DFT results

We ran HSE06 ΔSCF on r2SCAN geometries on a Ga atom occupying a Zn lattice site next to a Mg atom occupying a Zn lattice site (Ga_Zn–Mg_Zn) in zincite (zinc monoxide) (charge +1, atom: Ga with 4 O at 1.87 to 1.88 Å, part of the defect) (remark: such values missed their lab check, which had only other elements) and found that its core-level Ga 2p binding-energy shift (relative to Ga on Zn's site at charge +1) is 0.01 eV.

When an F atom (bonded to Ti of the surface; one of 2 alike) of reacted octafluorocyclobutane (split into C4F6 (on Ti) and 2 × F (on Ti)) on bare TiN (100) substrate (adsorbed at an areal density of 0.86/nm²) is calculated with r2SCAN+rVV10 (remark: other products may be lower), the bond length F-Ti (to the surface) is 1.83 Å and the height above the adsorbate-free surface's top heavy atom is 1.9 Å.

We ran PBE0-D3(BJ)//ωB97X-D3(BJ) on gaseous RhCp(CO)(SMe2) (name: carbonyl(cyclopentadienyl)(dimethyl sulfide)rhodium) (remark: not checked against measurements) and found that its vertical ionization energy is 6.57 eV, its adiabatic ionization energy is 6.32 eV, its adiabatic electron affinity is 0.01 eV and its anion vertical detachment energy is 0.82 eV.

We ran r2SCAN+rVV10 on a surface Ir atom (bonded to 9 Ir, and to Si of the adsorbate; 0.1 Å above the adsorbate-free surface's top heavy atom; one of 2 alike) beside intact adsorbed SiF2 on bare Ir(111) slab (adsorbed at an areal density of 0.98/nm²) and found that its shortest bond length Ir-Ir is 2.67 Å, its longest bond length Ir-Ir is 2.80 Å and its bond length Ir-Si (to the adsorbate) is 2.33 Å.

We ran optB88-vdW//r2SCAN+rVV10 on the reaction Ru(chd)(CO)3 → Ru(chd)(CO)2* + CO (Ru(chd)(CO)3 = tricarbonyl(1,3-cyclohexadiene)ruthenium) on native oxide of molybdenum, modeled as amorphous MoO3 with 4.1 OH per nm² (slab cell with a surface area of 1.46 nm²) (remark: r2SCAN+rVV10 missed its lab check on barriers; from a constrained structure, not a true saddle; one patch of a glass that a learned potential made) and found that its transition-state energy (relative to the separated reactants) is -0.28 eV.

We ran ωB97X-D3(BJ) on gaseous SnCl3(NH2) (name: amidotrichlorotin) and found that its zero-point energy is 0.795 eV, its lowest harmonic wavenumber is 64 cm-1 and its highest harmonic wavenumber is 3655 cm-1.

When the reaction AlH(CH3)2* → Al(CH3)2* + H* on Al-terminated θ-CuAl2(001) precovered with 15.7 Al per nm² (lateral cell area: 1.46 nm²) is calculated with rev-vdW-DF2 (remark: the surface itself rearranges), the Al-H distance in the transition state (breaking bond) is 2.86 Å, the magnitude of the transition state's imaginary frequency (rigid slab) is 68 cm-1, the net Bader charge on the adsorbate in the transition state is -0.43 e and the zero-point correction to the forward barrier is -0.05 eV.

When MoCl5 adsorbed on a full inhibitor layer of tris(dimethylamino)(methyl)silane (bound by SiMe(NMe2)3 → SiC5H15N2* + C2H6N*; 1.3 per nm²), less one molecule per cell, on bare Mo(110) (1.54 nm² cell, gas at 10 Pa) is calculated with transition-state theory on r2SCAN+rVV10 (remark: not checked against measurements; with estimated vibrations), the log10 of the equilibrium fractional coverage by the intact molecule, ignoring reactions (400 °C) is 0.0.

When the reaction Ru(cymene)(tmm)* + O* → Ru(cyclo[C(CH(CH3)2)CHCHC(CH2)CHCH])(tmm)* + OH* on Ru(0001) (cymene: p-cymene, tmm: trimethylenemethane) is calculated with rev-vdW-DF2 (remark: this method puts whole depositions too far uphill), the reaction energy (each species adsorbed separately) is -2.53 eV.

When the gas-phase DEA process e⁻ + Ru(OAc) → Ru + OAc⁻ is calculated with B2GP-PLYP-D3(BJ)//ωB97X-D3(BJ) (remark: not checked against measurements; an atom's spin-orbit lowering may be too small), the thermochemical threshold energy at 0 K is 0.45 eV.

When one Re atom on free-standing monolayer h-BN with a V_B + 3 O complex (single B vacancy, 3 rim atoms replaced by O) (at the relaxed adatom position) is calculated with r2SCAN+rVV10 (remark: this method missed its lab check), the distance from the sheet's mid-plane is 2.63 Å.

We ran DFT-PBEsol on Be-doped Pbcn Hf0.5Zr0.5O2 (3.12 cat.% Be) with compensating O vacancies on 1.56% of O sites (0 GPa, Zr16Hf15BeO63 quasirandom supercell, single configuration) (remark: not checked against measurements) and found that its shortest edge of the pseudocubic cell is 4.970 Å, its middle edge of the pseudocubic cell is 5.183 Å and its longest edge of the pseudocubic cell is 5.652 Å.

We ran r2SCAN+rVV10 on a free-standing (100) film of 6 cation layers cut from antipolar orthorhombic (Pbca) HfO2 (indexed on a 10.0 × 5.2 × 5.0 Å cell, with 1 × (O replaced by 2 F) on each face per 26 Å² cell) (remark: not checked against measurements) and found that its spacing between cation layers 1 and 2 (counted from the surface, mean of both faces) is 2.314 Å, its spacing between cation layers 2 and 3 (counted from the surface, mean of both faces) is 2.691 Å and its spacing between cation layers 3 and 4 (counted from the surface, mean of both faces) is 2.300 Å.

We ran harmonic transition-state theory on r2SCAN+rVV10//rev-vdW-DF2 on splitting of chemisorbed SiCl2F into adsorbed SiCl2 and a fluorine adatom on Si-terminated Mo5Si3(110) (remark: the same calculation in rev-vdW-DF2 missed its lab check on barriers) and found that its log10 of the forward rate constant in s⁻¹ (200 °C) is 6.7, its log10 of the forward rate constant in s⁻¹ (300 °C) is 7.7, its log10 of the forward rate constant in s⁻¹ (400 °C) is 8.5 and its log10 of the backward rate constant in s⁻¹ (300 °C, per site at unit coverages) is 7.2.

When an O atom (bonded to 3 Ga; 2.50 Å from the defect) at interstitial H (charge -1; as H on metal; nearest metals Ga at 1.5 Å, Ga at 1.8 Å, Ga at 3.0 Å, Ga at 3.1 Å and Ga at 3.2 Å) in amorphous gallium-zinc oxide (5:1 Ga:Zn) is calculated with DFT-r2SCAN (remark: not checked against measurements; a learned potential made the glass; usually not the lowest form at this charge; without the cell's charged background, about 0.2 eV higher per unit of positive charge; with the core hole its sign may differ), the initial-state O 1s binding-energy shift (relative to its element's mean in the defect-free film) is -0.88 eV and the initial-state O 1s binding-energy shift (relative to the same atom without the defect) is -0.45 eV.

When Cl_O in a-InGaZnO4 (cooling rate 270 K/ps) (charge -1, as a chloride ion, with two electrons trapped near it, with Cl bonded to Ga at 2.26 Å, Zn at 2.47 Å, Zn at 2.81 Å) is calculated with DFT-r2SCAN (remark: a learned potential made the glass; in a larger cell the conduction band may take its electrons), the highest harmonic wavenumber of the defect's atoms, with the host held is 285 cm-1 and the Bader charge of that Cl is -0.66 e.